Simulation summary

The point defect V(N)^{0} in Li3CaMnN3 in #148 was studied in r²SCAN, where its net magnetic moment of the vacancy supercell relative to the pristine supercell equals 1 μ_B.

Within r²SCAN, the point defect V(O)^{0} in PbB4O7 (lead tetraborate) in #31 is found to have a net magnetic moment of the vacancy supercell relative to the pristine supercell of 0.00 μ_B.

Within r2SCAN+U, the point defect Vac(O)^{0} in Li9V5Si2O16 in #2 is found to have a net magnetic moment of the vacancy supercell relative to the pristine supercell of 0.00 μ_B.

The point defect V(Zn)^{0} in ZnHfN2 in #33 was studied in r²SCAN, where its net magnetic moment of the vacancy supercell relative to the pristine supercell equals 2 μ_B.

Within r2SCANh, the point defect V(O)^{0} in Pb4Ti3TeO13 in #160 is found to have a net magnetic moment of the vacancy supercell relative to the pristine supercell of 0.00 μ_B.

A neutral Al vacancy in Zr3AlC2 MAX phase in P63/mmc was studied in r²SCAN, where its net magnetic moment of the vacancy supercell relative to the pristine supercell equals 0.00 μ_B.

Within r²SCAN, the point defect V(N)^{0} in Mg2TaN3 in #36 is found to have a net magnetic moment of the vacancy supercell relative to the pristine supercell of 1 μ_B.

Within r²SCAN, the point defect V(W)^{0} in La2W2O9 in #2 is found to have a net magnetic moment of the vacancy supercell relative to the pristine supercell of 0.00 μ_B.

The point defect V(O)^{0} in Cu2NiSiO5 in #12 was studied in r2SCAN+U, where its net magnetic moment of the vacancy supercell relative to the pristine supercell equals 2 μ_B.

The point defect V(Cu)^{0} in stannite Cu2HgSnS4 was studied in r²SCAN, where its net magnetic moment of the vacancy supercell relative to the pristine supercell equals 0.00 μ_B.

A neutral O vacancy in ZnCoAl4O8 in F-43m was studied in r2SCAN+U, where its net magnetic moment of the vacancy supercell relative to the pristine supercell equals 0.00 μ_B.

Within r2SCAN+rVV10, the point defect V(Ga)^{0} in gamma-gallium monoselenide in #160 is found to have a net magnetic moment of the vacancy supercell relative to the pristine supercell of 0.00 μ_B.

Within r²SCAN, a neutral O vacancy in Nd2Zr2O7 in Fd-3m (remark: 4f moments left out) is found to have a net magnetic moment of the vacancy supercell relative to the pristine supercell of 0.00 μ_B.

A neutral Se vacancy in AsSe2 in C2 was studied in r2SCAN+rVV10, where its net magnetic moment of the vacancy supercell relative to the pristine supercell equals 0.00 μ_B.

Within r2SCAN+rVV10, the point defect V(N)^{0} in LaEuN2 in #166 is found to have a net magnetic moment of the vacancy supercell relative to the pristine supercell of 3 μ_B.

Within r2SCAN+U, the point defect V(O)^{0} in Li2NiSiO4 (lithium nickel orthosilicate) in #31 is found to have a net magnetic moment of the vacancy supercell relative to the pristine supercell of 0.00 μ_B.